compound & space group & system & method & remark & result \\
\hline
platinum silicide PtSi & Pnma, #62 & platinum-site germanium & r2SCAN meta-GGA & not checked against measurements; the crystal distorts easily, so it may depend on the cell & formation energy relative to the most stable Ge site in the extreme Pt-rich limit, where a native defect has zero formation energy 2.56 eV; formation energy relative to the most stable Ge site in the extreme Si-rich limit, where a native defect has zero formation energy 1.45 eV; formation energy relative to the most stable Ge site, at the midpoint of the chemical potential range 2.00 eV \\
nickel silicide Ni2Si & Pnma, #62 & silicon-site germanium & r2SCAN meta-GGA & not checked against measurements & formation energy relative to the most stable Ge site in the extreme Ni-rich limit, where a native defect has zero formation energy 0.00 eV; formation energy relative to the most stable Ge site in the extreme Si-rich limit, where a native defect has zero formation energy 0.00 eV; formation energy relative to the most stable Ge site, at the midpoint of the chemical potential range 0.00 eV \\